Relaxed structures from a DFT study of the gas-phase protolysis Al(CH3CH(CH3)O)(CH3)2 + CH3OH → Al(CH3CH(CH3)O)(CH3O)(CH3) + CH4

They can include metastable forms and fragments. Learned potentials proposed many of the starting structures.

The reactants' complex (1 Al, 6 C, 17 H and 2 O atoms, singlet), relaxed in ωB97X-D3(BJ):
26
pbc="F F F"
Al 0.292 0.907 -0.05
C -0.575 2.218 1.119
H -1.676 2.14 1.089
H -0.272 2.084 2.173
H -0.313 3.255 0.847
C 2.224 1.024 -0.38
H 2.532 2.007 -0.778
H 2.778 0.887 0.565
H 2.595 0.252 -1.076
C -1.505 -2.737 0.555
H -2.307 -2.556 -0.177
H -0.724 -3.343 0.067
H -1.925 -3.315 1.394
C -0.914 -1.414 1.032
H -1.72 -0.833 1.527
C 0.206 -1.628 2.051
H 0.603 -0.661 2.404
H -0.151 -2.184 2.933
H 1.034 -2.19 1.59
O -0.436 -0.692 -0.082
C 0.269 1.315 -3.05
H 0.758 2.291 -2.937
H 1.038 0.537 -3.165
H -0.392 1.335 -3.928
O -0.51 1.096 -1.864
H -0.909 0.204 -1.857
